Calculated properties

compound & system & theory & remark & result \\
\hline
the reaction SiHI* → SiH* + I* on Ni/Si-terminated NiSi(010) (axes b < a < c) & - & r2SCAN+rVV10//rev-vdW-DF2 & the same calculation in rev-vdW-DF2 missed its lab check & activation energy from the adsorbed reactant 0.24 eV \\
surface reaction IrH(CO)2_ads → IrH(CO)_ads + CO_ads over Ir(111) & - & RPBE//rev-vdW-DF2 & - & activation energy from the adsorbed reactant 0.33 eV \\
surface reaction Ni(CH3CH(CH2)NC(CH3)NCH(CH3)CH3)(ads) → Ni(ads) + CH3CH(CH2)NC(CH3)NCH(CH3)CH3(ads) on NiAl(110), Al/Ni-terminated & - & rev-vdW-DF2 & this method missed its lab check; the saddle has no imaginary mode on a rigid slab & activation energy from the adsorbed reactant 0.42 eV \\
decomposition of surface-bound CH3C(O)O to surface-bound CH2C(O)O and hydrogen adatom on Rh(111) & - & rev-vdW-DF2 & this method missed its lab check & activation energy from the adsorbed reactant 1.02 eV \\
TiF3* dissociation into TiF2* and F* on the Si-terminated C49-TiSi2(021) surface (a < c < b) & - & rev-vdW-DF2 & this method missed its lab check; the surface itself rearranges & activation energy from the adsorbed reactant 0.73 eV \\
the reaction RhH(PF3)2* → RhH(PF3)* + PF3* on Si-terminated MnP-type RhSi(011) (axes b < a < c) & - & rev-vdW-DF2 & this method missed its lab check & activation energy from the adsorbed reactant 1.31 eV \\
dissociation of adsorbed RuHCl3 into RuCl3* and H* on Al-terminated RuAl(100) & - & RPBE//rev-vdW-DF2 & - & activation energy from the adsorbed reactant 1.32 eV \\
dissociation of adsorbed CH3C(O)2CHC(CH3)O into adsorbed acetylacetonate and adsorbed O on Cu(111) & acac: acetylacetonate & optB88-vdW//rev-vdW-DF2 & the same calculation in rev-vdW-DF2 missed its lab check & activation energy from the adsorbed reactant 0.23 eV \\
decomposition of surface-bound CH3CH2CH3 to surface-bound CH3CH2CH2 and hydrogen adatom on Ru(10-11) & - & optB88-vdW//rev-vdW-DF2 & the same calculation in rev-vdW-DF2 missed its lab check & activation energy from the adsorbed reactant 0.62 eV; E_a,app (from the gas-phase reactant) 0.09 eV \\
elementary step cyclo[CH(SiH)CHCHCHCH]* → C5H5* + SiH* on hexagonal MoSi2(10-11) (Si termination) & - & rev-vdW-DF2 & this method missed its lab check & activation energy from the adsorbed reactant 0.82 eV \\
reaction AlH2(Me-amd)* → AlH(Me-amd)* + H* on Al-terminated θ-CuAl2(001) & Me-amd: N,N'-dimethylacetamidinate & optB88-vdW//rev-vdW-DF2 & the same calculation in rev-vdW-DF2 missed its lab check & activation energy from the adsorbed reactant 0.66 eV; E_a,app (from the gas-phase reactant) -1.52 eV \\
the reaction Ru(tmm)(CO)3* → Ru(CH2C(CH)CH2)(CO)3* + H* on Ru/Si-terminated CsCl-type RuSi(110) & tmm: trimethylenemethane & optB88-vdW//rev-vdW-DF2 & the same calculation in rev-vdW-DF2 missed its lab check; the barrier may be too low, as DFT didn't follow the whole path & activation energy from the adsorbed reactant 1.00 eV; E_a,app (from the gas-phase reactant) 0.44 eV \\
surface reaction SiCl2CH3* → SiClCH3* + Cl* on the Si-terminated PtSi(011) surface (axes b < a < c) & - & rev-vdW-DF2 & this method missed its lab check & activation energy from the adsorbed reactant 0.41 eV \\
bond cleavage in cyclo[C(CCH)CCHCHCHCH]* yielding cyclo[C(C)CCHCHCHCH]* and CH* on the Mo(110) slab & - & rev-vdW-DF2 & this method missed its lab check & activation energy from the adsorbed reactant 1.12 eV \\
the reaction Ti(N(CH3)2)3(Cp)* → Ti(cyclo[CCHCHCHCH])(N(CH3)2)3* + H* on Al-terminated Al3Ti(110) & - & optB88-vdW//rev-vdW-DF2 & the same calculation in rev-vdW-DF2 missed its lab check & activation energy from the adsorbed reactant 1.18 eV; E_a,app (from the gas-phase reactant) -0.06 eV \\
dissociation of adsorbed Si3H8 into SiH3SiHSiH3* and H* on Si-terminated NbSi2(10-12) & - & RPBE//rev-vdW-DF2 & it probably has a faster way to split & activation energy from the adsorbed reactant 0.20 eV; E_a,app (from the gas-phase reactant) 0.04 eV \\